Calculated properties

DFT (PBEsol) gives Pd2In (space group P-1) a density of states within about 0.4 eV of the Fermi level of 0.328 states/eV per atom. r2SCAN+rVV10 predicts that ordered TiS0.4Se1.2Te0.4 (space group #156) has an elastic constant C33 of 38.73 GPa, an elastic constant C44 of 12.27 GPa and a Poisson's ratio (Hill average) of 0.230. MS-B86bl predicts that SnCa6S8 (space group #225) has a volume of 25 Å³ per atom. DFT (PBEsol) predicts that TaNb5Mo4Rh2 (space group I4/mmm) has a density of states within about 0.4 eV of the Fermi level of 0.719 states/eV per atom, a shear modulus (Hill average) of 74.39 GPa, a Young's modulus (Hill average) of 201.9 GPa, a highest zone-centre vibration of the computed cell of 259.9 cm⁻¹, an energy of mixing from Ta3Mo2Rh and Nb3Mo2Rh in the P4/mmm structure of 1.771 meV/atom and a Poisson's ratio (Hill average) of 0.357.